DFT results

[r2SCAN+rVV10 with HSE06 band edges] Mg3Sb2 (P-3m1), Li on Mg's site, site 1a at 0 0 0, in the growth that favours it most: formation energy (charge 0, Fermi level at VBM) = 0.36 eV, formation energy (charge -1, Fermi level at VBM) = 0.37 eV
[r2SCAN+rVV10 with HSE06 band edges] MgCdSe2 (P3m1), Al on Mg's site: (0/+) thermodynamic transition level above the valence band edge = 2.33 eV, (0/+) thermodynamic transition level below the conduction band edge = 0.04 eV
[DFT-r2SCAN] Y2O2(CN2) (P63/mmc), (10-11) surface, ending in O over N: occupied surface-state energy referenced to the valence band top = 1.03 eV, energy of the lowest unoccupied surface state below the CBM = 0.30 eV, azimuthally averaged tensile surface stress = 1.2 N/m
[DFT-r2SCAN] (010)-oriented YCuO3 surface (Pnma, no. 62), outermost layer a half layer of O, subsurface Cu and, on the other side, outermost layer a half layer of O, subsurface YO: average surface energy of the two slab faces = 1.80 J/m^2, average tensile surface stress (τ11 + τ22)/2 = 2.4 N/m